Calculations on AuS2Cl (C2221) (+0.5% uniaxial strain along [100]) with PET-OMAD-S+D3(BJ) (machine-learned potential) (remark: doubtful: it relaxed to a cell whose proportions differ from the given one's by over 8%) yield a mean atomic volume of 22 Å3/atom.

With RPA@r2SCAN, we obtain for Hf2BiN (R3m) a formation energy of -0.8 eV/atom.

With r2SCAN meta-GGA, we obtain for Pd₄Cd₃ (No. 148) (remark: doubtful: the cell is unstable against strain in DFT) an elastic stiffness constant C11 of 200.6 GPa, an elastic stiffness constant C12 of 109.2 GPa, an elastic stiffness constant C13 of 84.58 GPa, an elastic stiffness constant C33 of 232.0 GPa and an elastic stiffness constant C44 of 15.57 GPa.

With MACE-MPA-0 (machine-learned potential), we obtain for Sc₁₀CoRu (No. 2) a formation energy of -0.2 eV/atom.

With OFR2, we obtain for Zr₂TiWN₄ (No. 12) (remark: doubtful: it includes the strain energy of another functional's geometry) a formation energy of -1.5 eV/atom.

Calculations on Pt₄AuCu₅ (No. 123) with r2SCAN meta-GGA yield a N(E) within ~0.2 eV of EF of 0.612 states/eV per atom.

With r2SCAN+SOC, we obtain for Ba₂Pd₄AuBi₃ (No. 115) a N(E) within ~0.2 eV of EF of 0.483 states/eV per atom.

Calculations on Ta₅WRu₄ (No. 123) with r2SCAN+SOC yield a computed band gap of 0.0 eV.

Calculations on Eu₂BiSb₂ (No. 71) with DFT (PBEsol) yield a distance from Bi to its farthest first-shell neighbor of 3.294 angstrom.

With rev-vdW-DF2, we obtain for W₂MoS₂Se₄ (No. 156) a computed band gap of 0.8 eV.

With SOGGA11, we obtain for TiNbMoCo (No. 44) a mean atomic volume of 15 Å3/atom.

With HSE06 hybrid DFT, we obtain for NaLiBeGeSe₄ (No. 82) (+1% uniaxial strain along [001], other dimensions held) a computed lowest direct band-gap energy E_dir of 3.456 eV, a harmonic mean of the directional hole effective masses of 0.611 m0, a strain energy of 0.245 meV atom⁻¹ and a uniaxial tensile stress (negative in compression) of 0.384 GPa.

Calculations on FeC₄O₄ (No. 72) (on the lattice of RuC4O4) with rev-vdW-DF2 yield a harmonic mean of the directional hole effective masses of 2.617 m0.

Calculations on Pd₂Co₁₃ (No. 2) with HSE06 hybrid DFT yield a N(E) within ~0.4 eV of EF of 0.293 states/eV per atom, a near-EF spin polarization of -24.55 % and a max. atomic spin moment ms of 2.192 μ_B.

Calculations on LaZnPTe (R-3m) with HSE06+D3(BJ) yield a computed band gap of 0.5 eV.

With r2SCAN+rVV10, we obtain for C8H20AsLiO4 (C2/c) a net spin moment of 0.1 μ_B/atom.

Calculations on ScPb₂TaO₆ (No. 87) with B1WC (remark: doubtful: it includes the strain energy of another functional's geometry) yield an energy difference ΔE with respect to the Fm-3m phase of -17.30 meV atom⁻¹.

With MACE-MPA-0 (machine-learned potential), we obtain for RuCu3Al4 (Cmmm) a bulk modulus B0 of 149 GPa.

Calculations on V₅Ru₃ (No. 123) (+2.25% biaxial strain in the (001) plane) with rev-vdW-DF2 yield a N(E) within ~0.2 eV of EF of 1.159 states/eV per atom.

With r2SCAN meta-GGA, we obtain for NiCu₅ (No. 164) a mean atomic volume of 11 Å3/atom.

Calculations on GeF₂O₃S₂ (No. 152) with r2SCAN+D3(BJ) yield a mean atomic volume of 18 Å3/atom.

With r2SCAN meta-GGA, we obtain for ordered In₂.₅Al₀.₅Sb₀.₅P₃.₅ (No. 160) a formation energy of -0.2 eV/atom.

With DFT (PBEsol), we obtain for Cs₂ScRuO₆ (No. 225) a bulk modulus B0 of 133 GPa.

With Stillinger-Weber (force field), we obtain for Cd₂Hg₃ZnS₆ (No. 8) (at 8 GPa) a mean atomic volume of 22 Å3/atom.

Calculations on C14N2H6SeS (P1) with r2SCAN+D3(BJ) yield an electron band mass of 0.44 m0.

Calculations on cubic perovskite TlMnF₃ (-2% uniaxial strain along [001]) with DFT (PBEsol) yield a net spin moment of 0.0 μ_B/atom.

Calculations on Pb4Sn2Se5Te (P3m1) (+3.6% shear strain between [1-100] and [11-20]) with DFT (PBEsol) yield a mean nearest-neighbour distance of 2.996 angstrom, a min. Sn–1NN distance of 2.950 angstrom and a distance from Sn to its farthest first-shell neighbor of 3.087 angstrom.

With HSE06 hybrid DFT, we obtain for Co₅AlCu (No. 107) (+0.8% biaxial strain in the (001) plane) (remark: doubtful: the cell isn't fully relaxed) a N(E) within ~0.2 eV of EF of 0.234 states/eV per atom, a near-EF spin polarization of 2.60 %, a max. atomic spin moment ms of 2.217 μ_B, a strain energy of 0.174 meV atom⁻¹ and an average in-plane stress (tensile positive) of -3.138 GPa.

With DFT (PBEsol), we obtain for Na₂CoF₆ (No. 225) (remark: doubtful) a mean atomic volume of 12 Å3/atom.

Calculations on ordered Cs₀.₅Rb₀.₂₅K₀.₂₅CdP (No. 12) (+1% biaxial strain in the (010) plane) with r2SCAN meta-GGA yield an a of 23.42 angstrom, a length of lattice vector b of 4.402 angstrom, a c lattice constant of 7.736 angstrom, a ρ of 4.251 g cm⁻³, a mean nearest-neighbour distance of 2.950 angstrom and a min. Cd–1NN distance of 2.556 angstrom.

Calculations on K₂CdCl₄ (No. 12) with r2SCAN meta-GGA (remark: without LO-TO splitting) yield a top zone-centre optical mode of 239 1/cm.

With r2SCAN meta-GGA, we obtain for HfGe7N8O4 (Imm2) a formation energy of -0.6 eV/atom.